DFT results

bcc Mo Σ3 (112)[1-10] symmetric tilt grain boundary containing Au solute, solute swapped for a Mo atom 1.4 Å from the plane of the boundary, one per 0.73 nm² of boundary area / r2SCAN (remark: this method missed its lab check) / segregation energy from a substitutional site in bulk Mo (negative if bound): -0.54 eV